Calculated properties

According to DFT (r2SCAN), Pm6CrSi2S14 (#1) has a volume of 22 Å³ per atom. At the r2SCAN+rVV10 level, Fr2ThBr6 (#225) shows a volume of 39 Å³ per atom. At the DFT (r2SCAN) level, Sc4Ni2Pd (R-3m) shows a volume of 18 Å³ per atom. At the r2SCAN+rVV10 level, LiCeBrCl4 (#12) shows a volume of 27 Å³ per atom. At the DFT (r2SCAN) level, InSn (P21/m) shows a volume of 27 Å³ per atom. According to DFT (r2SCAN), AcMg2Ag (#63) has a volume of 27 Å³ per atom. According to DFT (r2SCAN), Rh2CuGa (#123) has a volume of 13 Å³ per atom. At the DFT (r2SCAN) level, V2SnC (#166) shows a volume of 14 Å³ per atom. At the DFT (r2SCAN) level, HfCu2 (#191) shows a volume of 15 Å³ per atom. At the r2SCAN+rVV10 level, Rb2SrCuCl5 (#36) shows a volume of 29 Å³ per atom. According to DFT (r2SCAN), Fr2ReF7 (#15) has a volume of 20 Å³ per atom. At the DFT (r2SCAN) level, YSc2Sn (#63) shows a volume of 26 Å³ per atom.